First-principles data

r2SCAN+rVV10 run on triclinic Ba2RuC18H18Cl6 (P-1) finished: volumetric mass density = 2.62 g cm⁻³, formation energy with respect to competing phases = 96 meV atom⁻¹, cohesive energy = 4.93 eV/atom
r2SCAN meta-GGA run on Bi2SnS4 (Pnma) finished: volumetric mass density = 5.84 g cm⁻³, formation energy with respect to competing phases = 12 meV atom⁻¹, cohesive energy = 3.22 eV/atom
HSE06 hybrid DFT run on RhIr2 (Pnma) finished: volumetric mass density = 19.50 g cm⁻³, formation energy with respect to competing phases = 113 meV atom⁻¹
r2SCAN meta-GGA run on rhombohedral AlO6Pt3 (R3m) finished: volumetric mass density = 9.96 g cm⁻³, formation energy with respect to competing phases = 216 meV atom⁻¹, cohesive energy = 4.82 eV/atom, density of states at the Fermi level = 0.08 per eV per atom
r2SCAN+rVV10 run on K2MgGeO4 (Pca21) finished: volumetric mass density = 3.28 g cm⁻³, formation energy with respect to competing phases = -7 meV atom⁻¹, cohesive energy = 4.64 eV/atom
r2SCAN meta-GGA run on orthorhombic F3Mg2NbO2 (Imm2) finished: volumetric mass density = 4.38 g cm⁻³, formation energy with respect to competing phases = 18 meV atom⁻¹, cohesive energy = 5.61 eV/atom
r2SCAN meta-GGA run on MnTi2O6 (Pnnm) finished: volumetric mass density = 4.54 g cm⁻³, formation energy with respect to competing phases = 16 meV atom⁻¹, cohesive energy = 6.15 eV/atom
r2SCAN meta-GGA run on rhombohedral NpO3 (neptunium trioxide) (R-3c) finished: volumetric mass density = 7.02 g cm⁻³, formation energy with respect to competing phases = 33 meV atom⁻¹, cohesive energy = 6.16 eV/atom
r2SCAN meta-GGA run on rhombohedral CLu2Sn (R-3m) finished: volumetric mass density = 9.73 g cm⁻³, cohesive energy = 5.59 eV/atom, density of states at the Fermi level = 0.275 per eV per atom
r2SCAN meta-GGA run on tetragonal B2C2Tb (P4/mbm) finished: volumetric mass density = 6.62 g cm⁻³, formation energy with respect to competing phases = -53 meV atom⁻¹, density of states at the Fermi level = 0.18 per eV per atom
r2SCAN meta-GGA run on tetragonal Ag2Na4O (I4/mmm) finished: volumetric mass density = 4.28 g cm⁻³, formation energy with respect to competing phases = 134 meV atom⁻¹, cohesive energy = 2.32 eV/atom, density of states at the Fermi level = 0.14 per eV per atom
r2SCAN meta-GGA run on sulvanite-type Cu3NbTe4 finished: volumetric mass density = 6.22 g cm⁻³, formation energy with respect to competing phases = -101 meV atom⁻¹, cohesive energy = 3.76 eV/atom
r2SCAN meta-GGA run on triclinic Li2O24PdSc4Si8 (P-1) finished: volumetric mass density = 3.24 g cm⁻³, formation energy with respect to competing phases = 56 meV atom⁻¹, cohesive energy = 6.34 eV/atom
r2SCAN+rVV10 run on monoclinic AsCuLiP3 (Pc) finished: volumetric mass density = 3.78 g cm⁻³, formation energy with respect to competing phases = 43 meV atom⁻¹, cohesive energy = 3.50 eV/atom
r2SCAN meta-GGA run on tetragonal Cu2LiS4Ta (P-42m) finished: volumetric mass density = 4.03 g cm⁻³, formation energy with respect to competing phases = 16 meV atom⁻¹, cohesive energy = 4.57 eV/atom
DFT (PBEsol) run on rhombohedral Ru3Ta4 (R-3m) finished: volumetric mass density = 15.39 g cm⁻³, formation energy with respect to competing phases = 99 meV atom⁻¹, density of states at the Fermi level = 0.65 per eV per atom
optB86b-vdW run on tetragonal Bi2Li (I4/mmm) finished: volumetric mass density = 9.16 g cm⁻³, formation energy with respect to competing phases = 51 meV atom⁻¹, density of states at the Fermi level = 0.38 per eV per atom
r2SCAN meta-GGA run on orthorhombic AlSbO4 (aluminum antimonate) (Cmm2) finished: volumetric mass density = 5.76 g cm⁻³, formation energy with respect to competing phases = 29 meV atom⁻¹, cohesive energy = 5.20 eV/atom
r2SCAN meta-GGA run on cubic Be2CoFe (Fm-3m), NM calculation finished: volumetric mass density = 6.42 g cm⁻³, cohesive energy = 4.17 eV/atom, density of states at the Fermi level = 1.439 per eV per atom
r2SCAN meta-GGA run on orthorhombic B4Ir2Rh3Sr2 (Fmmm) finished: volumetric mass density = 9.59 g cm⁻³, formation energy with respect to competing phases = 0 meV atom⁻¹, cohesive energy = 6.02 eV/atom, density of states at the Fermi level = 0.34 per eV per atom
r2SCAN meta-GGA run on cubic Mo3Ta (Fm-3m) finished: volumetric mass density = 12.07 g cm⁻³, formation energy with respect to competing phases = 19 meV atom⁻¹, cohesive energy = 6.33 eV/atom, density of states at the Fermi level = 0.50 per eV per atom
r2SCAN+rVV10 run on monoclinic Bi2CaO4 (C2/m) finished: volumetric mass density = 7.33 g cm⁻³, formation energy with respect to competing phases = 24 meV atom⁻¹, cohesive energy = 4.57 eV/atom
r2SCAN meta-GGA run on C15 LaOs2 finished: volumetric mass density = 14.98 g cm⁻³, formation energy with respect to competing phases = 87 meV atom⁻¹, cohesive energy = 6.75 eV/atom, density of states at the Fermi level = 1.07 per eV per atom
r2SCAN meta-GGA run on Sc2B3 (Cmcm) finished: volumetric mass density = 3.56 g cm⁻³, cohesive energy = 6.09 eV/atom, density of states at the Fermi level = 0.295 per eV per atom
r2SCAN meta-GGA run on trigonal GaS (gallium(II) sulfide) (P-3m1) finished: volumetric mass density = 3.72 g cm⁻³, formation energy with respect to competing phases = 7 meV atom⁻¹, cohesive energy = 3.67 eV/atom; vs measured: GaS (hexagonal, P63/mmc): density = 3.75 g/cm³
r2SCAN meta-GGA run on trigonal Al2Fe2GaTe2 (P-3m1) finished: volumetric mass density = 5.39 g cm⁻³, formation energy with respect to competing phases = 94 meV atom⁻¹, cohesive energy = 3.69 eV/atom, density of states at the Fermi level = 0.29 per eV per atom
r2SCAN meta-GGA run on hexagonal Ga2In6Ni9Sn (P6/mmm) finished: volumetric mass density = 8.31 g cm⁻³, formation energy with respect to competing phases = 28 meV atom⁻¹, cohesive energy = 3.86 eV/atom, density of states at the Fermi level = 0.44 per eV per atom
r2SCAN meta-GGA run on alpha-zirconium tungstate finished: volumetric mass density = 4.99 g cm⁻³, formation energy with respect to competing phases = 47 meV atom⁻¹, cohesive energy = 6.69 eV/atom; vs measured: density = 5.0345 g/cm³ (cubic, ordered, 0.3 K)
r2SCAN+U run on tetragonal CsCu2O4V (I-42d) finished: volumetric mass density = 4.04 g cm⁻³, formation energy with respect to competing phases = 103 meV atom⁻¹
r2SCAN meta-GGA run on Pt2TeSe (R3m) finished: volumetric mass density = 11.28 g cm⁻³, formation energy with respect to competing phases = 55 meV atom⁻¹, density of states at the Fermi level = 0.49 per eV per atom
r2SCAN meta-GGA run on PbHfO3 (R3c) finished: volumetric mass density = 10.11 g cm⁻³, formation energy with respect to competing phases = 18 meV atom⁻¹, cohesive energy = 6.30 eV/atom
r2SCAN+rVV10 run on Sc2Cd2O (Fd-3m) finished: volumetric mass density = 5.56 g cm⁻³, formation energy with respect to competing phases = 75 meV atom⁻¹, cohesive energy = 4.22 eV/atom, density of states at the Fermi level = 0.48 per eV per atom